Calculated properties

compound; space group; system; functional; remark; result
the gas-phase ion-pair formation e⁻ + SiFBrI2 → SiFBrI⁺ + I⁻ + e⁻; -; -; r2SCAN-D4//ωB97X-D3(BJ); not checked against measurements; thermochemical threshold energy at 0 K 7.76 eV
α-GaN; -; Ru_{Ga}, total magnetic moment 3 μB for q = 0 and 4 μB for q = -1, metastable configuration at q = 0; HSE06; "a lower electronic state was found; the spin is unsure"; "mass-weighted displacement ΔQ between the charge states (0/-1) 3.13 amu^½ Å; largest displacement of an atom between the charge states (0/-1) 0.24 Å"
carbon-doped oxide (SiCOH) with one CH3 per Si (amorphous Si₂₂C₂₂O₃₃H₆₆ model); -; reaction Si-CH3 + NH3 → Si-NH2 + CH4 of one molecule with one Si-CH3 bond, precursor complex at one representative site, r(Si–C) = 1.84 Å, first shell of attacked Si: 3 O + 1 C, of leaving C: 3 H + 1 Si, at 109°, 111° and 113° from the C–Si bond; r2SCAN+rVV10; "the glass is a bond-switching model; other bonds change too"; "distance from the attacked Si to the leaving C 1.85 Å; distance from the attacked Si to the molecule's N 3.78 Å; distance from the molecule's N to the transferred H 1.02 Å; distance from the leaving C to the transferred H 4.02 Å"
As-doped Ge (Fd-3m, 3.12 at.% substitutional As, 1.4×10²¹ cm⁻³); -; periodic dopants in charge state q = 0, undoped lattice parameters from r2SCAN, w/o SOC, CB edge taken as E_c(L); HSE06 on r2SCAN geometries; not checked against measurements; "shift on doping of the lowest level into which the conduction band edge splits -0.417 eV; spectral weight of the lowest level into which the conduction band edge splits 23 %; shift on doping of the second-lowest level into which the conduction band edge splits -0.058 eV; spectral weight of the second-lowest level into which the conduction band edge splits 74 %"
Cu; Fm-3m; free-standing 3.1 nm thick (111) film, 15 atomic layers; PBEsol on rescaled r2SCAN geometries; this method missed its lab check on elements' work functions; work function 4.92 eV
deposition of solid Mo from gaseous Mo(C₆H₆)₂ and (CH₃)₃CNH₂ by Mo(C₆H₆)₂ + 3 (CH₃)₃CNH₂ → Mo + 3 CH₃CN + 9 C₂H₄, with all other species gaseous; -; -; CCSD(T) with measured sublimation enthalpies; -; reaction enthalpy at 298 K 7.58 eV
the gas-phase dissociation InEt → In + C2H5; -; -; B2GP-PLYP-D3(BJ)//ωB97X-D3(BJ); not checked against measurements; bond dissociation energy at 0 K 1.94 eV
surface of dried amorphous SiO₂, with exposed Si atoms under strain and 1.4 free OH per square nanometre; -; "surface O atom (bonded to H and Si; 0.8 Å below the adsorbate-free surface's top heavy atom) beside reacted acetylacetone (enol) (split into C5H7O2 (on Si) and H (on O)), surface concentration Γ = 0.69 nm⁻²"; r2SCAN on r2SCAN+rVV10 geometries; "one small patch, and a learned potential made the glass; the surface is metastable, as it has a lower form; other products may be lower"; "Bader charge of O (ground state) -1.46 e; Bader charge of O (with the core hole, counting its charge) -0.99 e"